Simulation summary

Q: What does DFT (PBE) give for AgInBi2 (space group Immm)?
A: The formation enthalpy is 0.10 eV atom⁻¹.

Task: estimate the PET-OMat-S (machine-learned potential) result for TiNbS4 (space group P-6m2) (remark: doubtful: it includes the strain energy of another functional's geometry).
Answer: formation enthalpy -1.06 eV atom⁻¹

Task: estimate the DFT-LDA result for AlIn2GaAs2Bi2 (space group Pmm2).
Answer: formation enthalpy -0.09 eV atom⁻¹

Q: What does PW91 give for Ti6SeS5 (space group P-6m2) (remark: doubtful: it includes the strain energy of another functional's geometry)?
A: The formation enthalpy is -1.42 eV atom⁻¹.

Task: estimate the DFT (PBE) result for CrMn3Ge4 (space group R3).
Answer: formation enthalpy -0.08 eV atom⁻¹

Task: estimate the revPBE result for Ti5Cr2N7 (space group C2/m) (ordered, space group C2/m, 48% unlike pairs) (remark: doubtful: it includes the strain energy of another functional's geometry).
Answer: formation enthalpy -1.20 eV atom⁻¹

Task: estimate the DFT (PBEsol) result for CdCoF4 (space group Cmmm).
Answer: formation enthalpy -1.87 eV atom⁻¹

Task: estimate the DFT (PBEsol) result for Ga4PN3 (space group P-43m).
Answer: formation enthalpy -0.36 eV atom⁻¹

Task: estimate the MACE-MPA-0 (machine-learned potential) result for fluorite-type SiO2 (space group Fm-3m).
Answer: formation enthalpy -1.82 eV atom⁻¹
Experiment gives SiO2 (alpha quartz, P3121) a formation enthalpy of -910.94 kJ/mol, or -3.1471 eV/atom.

Task: estimate the DFT (PBEsol) result for Sn2GeSiO8 (space group Pm).
Answer: formation enthalpy -1.94 eV atom⁻¹

Q: What does MACE-MPA-0 (machine-learned potential) give for MnHg2S3 (space group I-4m2)?
A: The formation enthalpy is -0.29 eV atom⁻¹.

Q: What does DFT (r2SCAN) give for K2Na3Ag3Se4 (space group Cm) (remark: doubtful: it includes the strain energy of another functional's geometry)?
A: The formation enthalpy is -0.86 eV atom⁻¹.

Q: What does MACE-MPA-0 (machine-learned potential) give for LiAgCO3 (space group P1) (P1 order with 67% unlike pairs) (remark: doubtful: it relaxed to a cell whose proportions differ from the given one's by over 8%)?
A: The formation enthalpy is -1.46 eV atom⁻¹.

Q: What does PW91 give for Mg3SSeTe (space group P3m1) (remark: doubtful: it includes the strain energy of another functional's geometry)?
A: The formation enthalpy is -1.18 eV atom⁻¹.

Q: What does rev-vdW-DF2 give for NbWSSe3 (space group P3m1)?
A: The formation enthalpy is -0.80 eV atom⁻¹.

Task: estimate the PET-MAD-S 1.6 (machine-learned potential) result for Hf4ZrN5 (space group R-3m).
Answer: formation enthalpy -1.93 eV atom⁻¹

Q: What does DFT (PBE) give for Cd4SSeTe2 (space group Pm) (remark: doubtful: it includes the strain energy of another functional's geometry)?
A: The formation enthalpy is -0.53 eV atom⁻¹.

Task: estimate the MACE-MPA-0 (machine-learned potential) result for NaTl-type LiIn.
Answer: formation enthalpy -0.27 eV atom⁻¹

Q: What does DFT (PBE) give for Al2AsSb (space group R3m)?
A: The formation enthalpy is -0.30 eV atom⁻¹.

Q: What does PET-OMAD-S (machine-learned potential) give for NbSiC2 (space group P3m1) (ordered, space group P3m1, 25% unlike pairs)?
A: The formation enthalpy is 0.04 eV atom⁻¹.

Task: estimate the SevenNet-0 (machine-learned potential) result for Ga8P3As2Sb3 (space group Pm).
Answer: formation enthalpy -0.26 eV atom⁻¹

Task: estimate the rev-vdW-DF2 result for Sc2Ge2S5 (space group P-3m1).
Answer: formation enthalpy -1.28 eV atom⁻¹

Q: What does PW91 give for Ta2NbN3 (space group P-6m2) (remark: doubtful: it includes the strain energy of another functional's geometry)?
A: The formation enthalpy is -1.00 eV atom⁻¹.

Q: What does DFT-LDA give for Co2GeSi (space group P2_1/m) (remark: doubtful: it includes the strain energy of another functional's geometry)?
A: The formation enthalpy is -0.45 eV atom⁻¹.